Computed values

An O atom (bonded to 3 Ga; 3.67 Å from the defect) at an O vacancy holding one H (charge -1; as H on metal; the missing O was bonded to 1 In, 2 Ga and 1 Zn; nearest metals Ga at 1.8 Å, Ga at 2.1 Å, In at 2.3 Å, Zn at 2.4 Å and In at 3.7 Å) in amorphous InGaZnO4 was studied in LAK on r²SCAN geometries (remark: such values missed their lab check; a learned potential made the glass; metals trap two of the electrons, and in HSE06 such forms are almost never as stable as charge +1), where its ¹⁷O quadrupole coupling constant (C_Q) equals 4.62 MHz.